Calculated properties

With vdW-DF2, we obtain for TiBr₄ adsorbed on the bare (111) facet of Cu (not dissociated, surface concentration 1.14E14 cm-2) a closest bonding distance of adsorbate Ti to surface Cu of 2.50 angstrom.